First-principles data

Task: estimate the LDA result for Al2BAs3 in #156 (-0.5% [0001] uniaxial strain).
Answer: energy relative to the unstrained cell 0.290 meV/atom and uniaxial stress, positive in tension -0.905 GPa